Computed values

* Co-doped (10-12)[1-210] symmetric tilt GB in hcp Ru, substituting on the most open Ru site, one solute atom per 0.69 nm²: DFT (r2SCAN) (remark: this method missed its lab check) segregation energy from a substitutional site in bulk Ru (negative if bound) 0.09 eV